gas-phase F + Si(OCH3)4 abstraction product complex before dissociation into Si(OCH2)(OCH3)3 and HF, doublet state by PBE0-D3(BJ)//ωB97X-D3(BJ) (remark: not checked against measurements) → H(298 K) − ΣH(free reactants, 298 K) -195.3 kJ mol⁻¹
product complex of the vapor-phase ligand redistribution ReF6 + Al(C2H5)3 → Re(C2H5)F5 + Al(C2H5)2F, doublet state by PBE0-D3(BJ)//ωB97X-D3(BJ) (remark: not checked against measurements; strong spin-orbit coupling is left out) → H(298 K) − ΣH(free reactants, 298 K) -216.6 kJ mol⁻¹